Sr₂ZnAsP [Cmc2₁] | r²SCAN with spin–orbit coupling | spin splitting ΔE_VB 0.00 meV | spin-splitting parameter α of the valence band 0.14 eV Å | CB spin splitting 0.00 meV | CB spin-splitting coefficient α 0.10 eV Å
TeOF₂ [Pca2₁] | r²SCAN with spin–orbit coupling | spin splitting ΔE_VB 38 meV | spin-splitting parameter α of the valence band 0.13 eV Å | CB spin splitting 17 meV | CB spin-splitting coefficient α 0.35 eV Å